First-principles data

r²SCAN run on ZrTa2C3 (space group P-3m1, No. 164), neutral V_Ta, 24-atom cell, from the pure elements finished: formation energy = 5.6 eV
WC run on C14 ZrAl2 (space group P63/mmc, No. 194), neutral Al_Zr, 36-atom cell, Al-rich (remark: doubtful: it includes the strain energy of another functional's geometry) finished: formation energy = 0.5 eV
SevenNet-0 (machine-learned potential) run on rutile SnO2 (space group P42/mnm), neutral F interstitial, 24-atom cell, O-rich finished: formation energy = 0.8 eV
PBEsol+D3(BJ) run on beta-GaSe (space group P63/mmc, No. 194), neutral V_Se, 32-atom cell, Se-rich (remark: doubtful: it includes the strain energy of another functional's geometry) finished: formation energy = 3.1 eV
PBEsol run on Zn6S2Se3Te (space group P3m1), neutral Se-on-S antisite (site 2 of 2), 36-atom cell, from the pure elements finished: formation energy = 0.2 eV
PBEsol run on CSi7 (space group Amm2, No. 38), neutral V_C, 32-atom cell, Si-rich finished: formation energy = 2.4 eV
PET-OMAD-S (machine-learned potential) run on ordered Hf0.5Ti0.5Se2 (space group P-3m1, No. 164), neutral V_Ti, 24-atom cell, from the pure elements (remark: doubtful: it includes the strain energy of another functional's geometry) finished: formation energy = 6.0 eV
PBE+D3(BJ) run on ordered Ta0.5Nb0.5Te2 (space group P-6m2, No. 187), neutral V_Te (next to 3 Nb), 24-atom cell, from the pure elements finished: formation energy = 2.4 eV
SevenNet-0 (machine-learned potential) run on HfZrTi2W8 (space group P3m1, No. 156), neutral W_Ti (next to 3 Ti, 12 W and 1 Zr), 36-atom cell, from the pure elements finished: formation energy = 1.0 eV
LDA run on ordered Mg0.8Zn0.2O (space group R-3m, No. 166), neutral Li_i, 40-atom cell, from the pure elements (remark: doubtful: it includes the strain energy of another functional's geometry) finished: formation energy = 3.2 eV
r²SCAN run on ordered Hf0.75Zr0.25O2 (space group I-42m, No. 121), neutral V_O (next to 2 Hf), 24-atom cell, from the pure elements (remark: doubtful: it includes the strain energy of another functional's geometry) finished: formation energy = 6.7 eV
PBE+D3 run on Mg2ZnO3 (space group P-3m1, No. 164), neutral V_O (next to 3 Mg and 3 Zn), 24-atom cell, from the pure elements (remark: doubtful: it includes the strain energy of another functional's geometry) finished: formation energy = 5.5 eV
PBEsol run on PtTe (space group R-3m, No. 166), neutral V_Te, 28-atom cell, Pt-rich (remark: doubtful: it includes the strain energy of another functional's geometry) finished: formation energy = 1.9 eV
rev-vdW-DF2 run on WMo2S6, neutral V_S in a sheet, 36-atom cell, from the pure elements (remark: doubtful: it includes the strain energy of another functional's geometry) finished: formation energy = 2.9 eV
LDA run on ordered WS1.5Se0.5 (space group P3m1, No. 156), neutral V_Se, 24-atom cell, from the pure elements (remark: doubtful: it includes the strain energy of another functional's geometry) finished: formation energy = 2.9 eV
PET-OMAD-S (machine-learned potential) run on Hf4CN3 (space group R-3m, No. 166), neutral V_Hf (next to 6 N), 32-atom cell, from the pure elements finished: formation energy = 2.8 eV
PET-OMat-S (machine-learned potential) run on Si2CGe (space group P-4m2, No. 115), neutral Si_Ge, under -1% of biaxial strain in the (001) plane (on the ordered crystal's own axes), 32-atom cell, from the pure elements finished: formation energy = -0.2 eV
r²SCAN run on ordered In0.8Ga0.2P (space group Cm, No. 8), neutral In_P (site 1 of 5), 30-atom cell, from the pure elements finished: formation energy = 3.1 eV
PBE run on CaMgHf2P4 (space group P4/mmm, No. 123), neutral Mg_Hf, 64-atom cell, from the pure elements finished: formation energy = 2.2 eV
PET-OMat-S (machine-learned potential) run on cubic KTaO3, neutral V_Ta, 35-atom cell, from the pure elements finished: formation energy = 17.6 eV
PBEsol run on GeSb2Te4, neutral V_Sb (site 1 of 2) in a sheet, 28-atom cell, from the pure elements finished: formation energy = 0.9 eV
SevenNet-0 (machine-learned potential) run on B2 CoAl (space group Pm-3m, No. 221), neutral Al_Co, 32-atom cell, Co-rich finished: formation energy = 2.5 eV
PET-OMat-S (machine-learned potential) run on InGaAl2N4 (space group P-42m, No. 111), neutral Al_In, 32-atom cell, from the pure elements finished: formation energy = -3.2 eV
r2SCAN+D3(BJ) run on TaWS3Se (space group P3m1, No. 156), neutral W_Ta, 24-atom cell, from the pure elements finished: formation energy = 0.8 eV